First-principles data

a rearranged form of amorphous SiO2 with F, after adsorbing 4.1 HF per nm², 1.45 nm² cell by r2SCAN+rVV10 (remark: a rebuilt layer, which a real surface needn't reach; one patch of a glass that a learned potential made) → vacuum potential energy step change from the unmodified surface, relative to the deep-slab potential -0.35 eV
Al–F bond cleavage in Al(N(CH$_3$)$_2$)F* to give Al(N(CH$_3$)$_2$)* and F* on Al-terminated Al$_3$Ti(110) by rev-vdW-DF2 → Al-F bond length in the transition state (breaking bond) 3.42 Å, modulus of the imaginary harmonic frequency of the transition structure on a rigid slab 107 cm^-1, transition-state net Bader charge of the adsorbate -1.45 e, zero-point energy correction to the forward activation energy -0.03 eV
H penetration TS at CoSi$_2$(110) (Co/Si-terminated), 1.2 H atoms/nm², between its most stable site on the surface and that up to 2.15 Å deep by rev-vdW-DF2 → lower frequency of the two H modes orthogonal to the reaction coordinate in a rigid host 948 cm^-1, frozen-host vibration frequency of the hydrogen atom for the harder of its two modes transverse to the path 1309 cm^-1
formation of [SiH$_3$]⁻ and rearranged [La(SiH$_3$)$_2$]⁺ from La(SiH$_3$)$_3$(g) by an electron-impact ion-pair process by ωB97M-V//ωB97X-D3(BJ) (remark: not checked against measurements) → E$_{th}$ (thermochemical, 0 K) 6.07 eV
adsorbed GeH$_4$ on the hydroxylated ($\bar{1}$11) surface of monoclinic ZrO$_2$, with 4.5 bridging OH groups per nm², coverage 0.75 per nm², intact by r2SCAN+rVV10 → sum of the net atomic Bader charges over the adsorbate 0.02 e, vacuum level shift upon adsorption -0.13 eV
ZrO$_2$ (Pca2₁) doped with Ti at 9.38% of the cation sublattice, stress-free, one quasi-random Zr29Ti3O64 cell, uniform polarization reversal with the polar and spacer layers swapping roles by r2SCAN (remark: not checked against measurements; another path to the same state is lower) → switching barrier E$_b$ 44.5 meV per formula unit
transition state of the gas-phase silylation Ru(MeCp)2 + SiH4 → Ru(MeCp)(SiH3) + MeCpH, singlet path, step 1 of 2; MeCpH: 1-methylcyclopentadiene by ωB97X-D3(BJ) → d(Ru–C) for the bond broken by the reaction 2.11 Å, Ru-C Mayer bond order (bond broken by the reaction) 2.67, d(H–Si) for the bond broken by the reaction 1.52 Å, H-Si Mayer bond order (bond broken by the reaction) 0.75, Ru–Si separation for the bond created by the reaction 2.87 Å, ruthenium-silicon bond order from Mayer analysis for the bond that the reaction forms 0.25
amorphous MoO$_3$ slab with a surface OH density of 4.1 per nm², modeling the native oxide on molybdenum, MoO2Cl2 adsorbed on a full inhibitor layer of butylphosphonic acid (bound by BuPO3H2 + OH* → PC4H10O3* + H2O; 3.4 per nm²), less one molecule per cell,, 1.46 nm² cell by transition-state theory on rev-vdW-DF2//r2SCAN+rVV10 (remark: not checked against measurements; one patch of a glass that a learned potential made; the reference layer relaxed to a lower form; with estimated vibrations) → log10 of the first-order rate constant for molecular desorption in s⁻¹ at 250 °C 13.0
post-reactive complex for Al(CH$_3$)$_3$ + Si(OCH$_3$)(OSiH$_3$)$_3$ → Al(CH$_3$O)(CH$_3$)$_2$ + Si(CH$_3$)(OSiH$_3$)$_3$ (gas phase), singlet; second reactant: a molecular model of a methoxy group; surface modeled: silica by ωB97X-D3(BJ) → d(Al–C) for the bond broken by the reaction 4.71 Å, Al-C Mayer bond order (bond broken by the reaction) 0.00, d(Si–O) for the bond broken by the reaction 2.91 Å, Si-O Mayer bond order (bond broken by the reaction) 0.00, Al–O separation for the bond created by the reaction 1.77 Å, aluminum-oxygen bond order from Mayer analysis for the bond that the reaction forms 0.80
HF$_2$⁻-mediated Si–O bond scission in the SiO$_2$ model cluster SiF$_3$-OSiH$_3$ in water, 3 further explicit waters, etchant at 1 mol/L, associative path by r2SCAN-D4/SMD//B3LYP-D4 (remark: this method missed its lab check) → relative Gibbs energy of the pre-reactive complex (25 °C, separated reactants as zero) 23.8 kJ mol⁻¹, G$_{rel}$ of the 1st intermediate (adduct, T = 25 °C, referenced to separated reactants) -23.6 kJ mol⁻¹, ΔG‡ of TS2 measured from the separated reactants at 25 °C (Si–F formation with 2 H transfers) -4.0 kJ mol⁻¹, free energy of intermediate 2 (an adduct) with respect to the isolated reactants at 25 °C -40.2 kJ mol⁻¹, G$_{rel}$ of the 3rd intermediate (adduct, T = 25 °C, zero at isolated reactants) -45.8 kJ mol⁻¹, Gibbs free energy of the fourth transition state (Si-O bond cleavage) relative to the separated reactants at 25 °C -19.4 kJ mol⁻¹
bare Ru(0001), reaction Ru(EtCp)(NC4H4) → Ru(EtCp)* + NC4H4* (Ru(EtCp)(NC4H4) = (ethylcyclopentadienyl)(pyrrolyl)ruthenium) at a full inhibitor layer of acetic acid (bound by AcOH → C2H3O2* + ½ H2; 7.6 per nm²), 1.57 nm² cell, gas at 10 Pa by transition-state theory on r2SCAN+rVV10 (remark: not checked against measurements; a structure isn't fully relaxed; a surface atom is drawn up, over an unknown barrier; from a constrained structure, not a true saddle; its electronic state is in doubt; the final products' energy is unknown; the inhibitors move aside, over an unknown barrier; with estimated vibrations) → log10 of net reaction events per site per second at 150 °C, disregarding competing reactions -90.7, log10 of net reaction events per site per second at 250 °C, disregarding competing reactions -73.6, log10 of net reaction events per site per second at 350 °C, disregarding competing reactions -61.9
p(2×2) asymmetric-dimer reconstruction of clean Si(100), O atom (in ClMoO2; bonded to Mo, and to Si of the surface) of the adsorbed product of the step MoO2Cl2 → MoO2Cl* + Cl*, coverage 0.85 per nm² by HSE06 ΔSCF on r2SCAN+rVV10 geometries (remark: its lab check passed, but had no case like this; the product may have lower forms; less sure, as electrons probably drifted into a level that the hole pulls down) → E$_B$(O 1s) (adsorbate-free surface E$_{vac}$ = 0, calibrated to one experimental line) 535.77 eV
gaseous Co(CO)2(NO)(N2), name: dicarbonyl(dinitrogen)(nitrosyl)cobalt by ωB97M-V//ωB97X-D3(BJ) (remark: spin-contaminated) → energy change on structural relaxation of the cation after vertical ionization -0.53 eV, negative of the anion's reorganization energy from the neutral geometry (anion fragments into a loose complex) -0.75 eV
amorphous Si3N4 with 4.3 NH2 and 4.3 NH per nm², reaction [CHO2]* + MoCl5 → Cl* + [CHO2]MoCl4 at a full inhibitor layer of HCOOH (bound by HCOOH + NH2* → CHO2* + NH3; 4.3 per nm²), less one molecule per cell,, 1.16 nm² cell by rev-vdW-DF2//r2SCAN+rVV10 (remark: not checked against measurements; its edge-sharing tetrahedra may be unusually reactive; one patch of a glass that a learned potential made; the separated products may be too high; the slab has a lower form) → reaction energy from the separated reactants to the separated products 0.13 eV
neutral H atom interacting with a neutral As atom in vacuum, lowest electronic state found, classical scattering by the repulsive part of the potential, by centre-of-mass energy by scalar-relativistic MP2 (remark: not checked against measurements) → transport cross-section σ$_{tr}$ at E = 100 eV 0.885 Å², transport cross-section σ$_{tr}$ at E = 300 eV 0.382 Å², transport cross-section σ$_{tr}$ at E = 1000 eV 0.135 Å², transport cross-section σ$_{tr}$ at E = 3000 eV 0.0427 Å²
gaseous Ga(SH), name: (sulfanyl)gallium by ωB97M-V//ωB97X-D3(BJ) → Ga(4p) character of the attached electron's orbital at the anion's equilibrium geometry 96 %, root-mean-square radius of the excess electron's orbital at the optimized anion geometry 2.6 Å
one zirconium atom on a suspended hexagonal BN single layer with one nitrogen monovacancy by rev-vdW-DF2 on r2SCAN+rVV10 geometries (remark: the same calculation in r2SCAN+rVV10 missed its lab check) → energy of the transition state for crossing the sheet, with the free atom as zero -0.93 eV, energy at the through-sheet saddle point with respect to an adatom on the defect-free sheet 0.16 eV
2H-WSe2 (P63/mmc), Zr on W's site by r2SCAN+rVV10 (remark: the spin is unsure) → number of unpaired electrons (q = -1) 1, number of unpaired electrons (q = -2) 0.0, Zr site-projected magnetic moment inside the PAW augmentation sphere, defect charge -1 0.09 μB
abstraction TaF$_5$(g) + SiH$_3$(g) → TaF$_4$(g) + SiH$_3$F(g) by ωB97X-D3(BJ) → ΔS$_{rxn}$ at 298 K and 1 bar 12.1 J/(mol K), zero-point energy correction to the reaction enthalpy 8.4 kJ mol⁻¹
clean Cu(111), surface Cu atom (bonded to 9 Cu, and to Ge of the adsorbate; level with the adsorbate-free surface's top heavy atom; one of 2 alike) beside reacted GeI4 (split into GeI (on Cu) and 3 × I (on Cu)), coverage 1.14 per nm² by r2SCAN on r2SCAN+rVV10 geometries (remark: other products may be lower) → atoms-in-molecules (AIM) charge on Cu in the ground state -0.07 e, Cu Bader charge (core-hole state, incl. hole charge) 0.42 e, initial-state ΔBE(Cu 2p3/2) range across like atoms (max − min) 0.09 eV
C at the Σ5 [001] symmetric tilt grain boundary with (210) boundary plane in fcc Ir, 1.21 solute atoms per nm² by r2SCAN (remark: this method missed its lab check) → minimum segregation energy over all sites, relative to the most stable bulk Ir site (negative if bound) -1.70 eV
gaseous GeCl3(NSi2H6), NSi2H6: disilylamido by PBE0-D3(BJ) → Ge-Cl bond length (central atom to ligand) 2.125 Å, Ge-N bond length (central atom to ligand) 1.796 Å, central Ge atomic charge from intrinsic atomic orbitals 1.12 e, Q$_{Bader}$ of the central Ge 2.05 e
Rh self-diffusion along the Σ5 (210)[001] symmetric tilt boundary in fcc Rh by PBEsol (remark: the same calculation in r2SCAN missed its lab check) → vacancy formation energy of Rh 1.29 eV, formation energy of the Rh self-interstitial atom (SIA) 1.26 eV
HfO$_2$($\bar{1}$11) (monoclinic, clean surface), C atom (in C2H3O2; bonded to 3 H and C) of reacted acetic acid (split into C2H3O2 (on Hf) and H (on O)), coverage 0.76 per nm² by HSE06 ΔSCF on r2SCAN+rVV10 geometries (remark: its lab check passed, but had no case like this; other products may be lower) → E$_B$(C 1s) (adsorbate-free surface E$_{vac}$ = 0, calibrated to one experimental line) 290.56 eV